Calculated properties

a β1-ZnNi(110) slab (P4/mmm) (9.4 Å slab) was studied in DFT (PBE), where its density of states within about 0.2 eV of the Fermi energy equals 0.381 states/eV per atom.
Ga substituting for Al (site 1 of 3) in ZnAl6 (R-3m) (1 in 24) was studied in DFT-LDA (remark: doubtful: it includes the strain energy of another functional's geometry), where its substitutional energy equals 0.17 eV.
Within DFT (PBEsol), a neutral native Sn interstitial in perovskite SnBaO3 (vs. pure elements, 35 atoms/cell) (remark: doubtful) is found to have a formation energy of 8.28 eV.
A neutral O vacancy (site 5 of 6) in α-Bi2SeO5 (Aem2) (32-atom cell, from the pure elements) was studied in rVV10, where its formation energy equals 2.50 eV.
Within DFT (PBEsol), a Co5Ru(100) slab (C2/m) (6.1 Å slab) is found to have a vacuum work function of 5.16 eV.
A sheet of Ga3SeS2 (C2/m) (1 layer) was studied in r²SCAN+rVV10, where its formation energy from the elements equals -0.73 eV/atom.
Si substituting for P (next to 2 Al and 2 Ga) in Ga3Al5P8 (P3m1) (1 in 16) was studied in PBE+D3 (remark: doubtful: the moment doesn't fit the electron count, so bands are partly filled on this k-mesh), where its net spin magnetisation per cell equals 0.554 Bohr magnetons and its largest local magnetic moment (spin contribution) equals 0.217 Bohr magnetons.
Within DFT (PBEsol), a neutral native N interstitial in cubic ZrN (32-atom supercell, N-rich conditions) is found to have a formation energy of 3.01 eV.